Simulation summary

PBEsol predicts that IrPdSi2 [P21/m] has an average distance from the Ir site to its 10 nearest neighbors of 2.618 angstrom. PBE gives PtPdIr2Si4 [Pm] an average distance from the Ir site to its 10 nearest neighbors of 2.662 angstrom. LDA predicts that IrPdGeSi [Pm] has an average distance from the Ir site to its 10 nearest neighbors of 2.636 angstrom. PBE predicts that PtIr3GeSi3 [Pm] has an average distance from the Ir site to its 10 nearest neighbors of 2.688 angstrom. PBEsol gives Pt2IrNiSi4 [Pm] an average distance from the Ir site to its 10 nearest neighbors of 2.595 angstrom. PBE gives PdIr3Ge4 [Pm] an average distance from the Ir site to its 10 nearest neighbors of 2.737 angstrom. r²SCAN predicts that HfIr2NiSi4 [Pm] has an average distance from the Ir site to its 10 nearest neighbors of 2.674 angstrom. PBEsol gives IrPd2NiSi4 [Pm] an average distance from the Ir site to its 10 nearest neighbors of 2.607 angstrom. PBEsol gives Ir3PdGeSi3 [Pm] an average distance from the Ir site to its 10 nearest neighbors of 2.656 angstrom. PBEsol gives Pt3IrGe2Si2 [Pm] an average distance from the Ir site to its 10 nearest neighbors of 2.665 angstrom. LDA gives IrPdNi2Ge4 [Pm] an average distance from the Ir site to its 10 nearest neighbors of 2.636 angstrom. PBEsol predicts that CoIr3Si4 [Pm] has an average distance from the Ir site to its 10 nearest neighbors of 2.631 angstrom. PBE gives PtIrNi2Si4 [Pm] an average distance from the Ir site to its 10 nearest neighbors of 2.607 angstrom.